| Compound | Method | Remark | Interfacial work of separation [J/m^2] |
|---|---|---|---|
| C2/m TaSb2(10-1) on Pnma MoO3(100) | r2SCAN+rVV10 | this method failed a lab check: work of separation | 0.47 |
| R-3m HgIn(10-14) on I41/amd ZrSiO4(110) | r2SCAN+rVV10 | this method failed a lab check: work of separation | 0.57 |